DFT results

r2SCAN+rVV10 gives Tb-doped polar orthorhombic HfO₂ (Pca2₁) with Tb on 12.5% of cation sites and charge-compensating vacancies on 3.12% of O sites (fully relaxed Hf₂₈Tb₄O₆₂ supercell, one special quasi-random structure) a unit-cell volume per cation site of 33.99 Å³ and a mean displacement of the anions along the polar axis from the cubic fluorite positions of 0.244 Å.
r2SCAN meta-GGA gives the (C_O + Sr_Hf) complex in m-HfO₂ (charge +4, at a 3-fold site of O, C1 symmetry, local vibrational mode: the 2nd highest of 4) (remark: its lab check passed, but had no case like this) a change in harmonic wavenumber when the defect's carbon-12 atom is replaced by carbon-13 of -39.8 1/cm.
r2SCAN ΔSCF on r2SCAN+rVV10 geometries gives a Cl atom (bonded to V; accepting an H bond from O; one of 3 alike) of intact adsorbed VOCl3 on (101) face of alpha-cristobalite SiO₂ carrying 4.9 hydroxyls per square nanometre as single silanols (θ = 0.61 nm⁻²) (remark: not checked against measurements) a Cl 2p3/2 core-level shift with respect to V-bound Cl in gaseous VOCl₃ of -1.28 eV, a Cl 2p3/2 binding-energy shift excluding final-state relaxation, relative to Cl bound to V in gaseous VOCl₃ of -0.54 eV and a Cl 2p3/2 BE shift due to final-state effects, referenced to Cl bound to V in VOCl₃ vapor of -0.74 eV.
ωB97M-V//ωB97X-D3(BJ) predicts that CF₃OCF=CF₂(g) dissociating to CF₃OCCF₂(g) and F(g) (parent molecule: perfluoro(methyl vinyl ether)) (remark: not checked against measurements) has a dissociation energy at 0 K of 5.31 eV.
HSE06-D3(BJ)//r2SCAN+rVV10 predicts that the etch step *TiCl + HCl(g) → *TiCl-Cl + H (on 1 O) (HCl splitting its H-Cl bond; once the site has reacted with 1 HCl) on bare anatase TiO₂(101) surface (A = 1.16 nm² per surface cell) (remark: not checked against measurements; a higher saddle may lie on the way; the saddle covers only a later part of the step) has an activation energy from the adsorbed state of 0.18 eV and an apparent activation barrier relative to the separated reactants of -0.55 eV.
HSE06 on r2SCAN+rVV10 geometries gives a 3-layer stack of GaSe in AbbA BaaB AbbA stacking (stacking written from the bottom layer up, anion sites capitalized) (remark: not checked against measurements) a contribution of layer 2 from the bottom to the conduction band minimum of 41 % and a contribution of layer 3 from the bottom to the conduction band minimum of 29 %.
LAK on r2SCAN geometries gives an O atom (bonded to 4 In; 3.46 Å from the defect) at an O vacancy (charge +2; the missing O was bonded to 1 In and 2 Zn; nearest metals Zn at 2.2 Å, In at 2.4 Å, Zn at 3.0 Å, Ga at 3.1 Å and Ga at 3.2 Å) in amorphous InGaZnO4 of low density (5.24 g/cm³) (remark: such values missed their lab check; a learned potential made the glass) a ¹⁷O quadrupole coupling C_Q (eQV_zz/h) of -2.48 MHz.
rev-vdW-DF2 predicts that Ti(N(CH3)2)2(C2H4)Cl adsorbed on Al-terminated Al3Ti(110) has a total net Bader charge summed over the adsorbate atoms of -1.66 e, an adsorption-induced work function shift Δφ for a surface area of 1.87 nm² per adsorbate of -0.26 eV and a maximum harmonic vibrational wavenumber of the adsorbate of 3087 1/cm.